Within r²SCAN+rVV10, P63/mmc Zn(0001) on P-3m1 ZrSe2(0001) is found to have a shortest interatomic distance across the interface of 2.65 Å and an interface dipole Δ of -0.99 eV.
HfSn on Ga2AsP(001) was studied in r²SCAN with HSE06 band edges (remark: this method failed its lab check), where its Schottky barrier height for electrons equals 0.91 eV and its Schottky barrier height for holes equals 0.90 eV.
Sn_Si at the PtSi(001)/Si(001) interface (2D concentration of 0.84×10¹⁴ atoms per cm²) was studied in DFT-r2SCAN (remark: an idealized interface; this method failed its lab check), where its relative energy E<sub>rel</sub> on an interior Si lattice site (main interface site taken as zero) equals 0.84 eV, its E(Si site, 7th Si atomic layer) − E(main interface site) equals 0.85 eV, its energy change on moving the impurity from the main interface site to a substitutional site in the third atomic layer of Si equals 0.51 eV, its relative energy (Si site in the 2nd Si atomic layer vs. main interface site) equals 0.19 eV, its energy on the substitutional site in the first atomic layer of Si relative to the main interface site equals 0.00 eV and its ΔE (substituting for Si in PtSi atomic layer 2, relative to the main interface site) equals 0.22 eV.
Within r²SCAN+rVV10 with HSE06 band edges, cubic TiNiSn(110) covered by spinel Mg<sub>2</sub>GeO<sub>4</sub>(110) is found to have a valence band lineup (Mg<sub>2</sub>GeO<sub>4</sub> measured from TiNiSn) of -3.31 eV and a conduction band lineup (Mg<sub>2</sub>GeO<sub>4</sub> measured from TiNiSn) of 1.34 eV.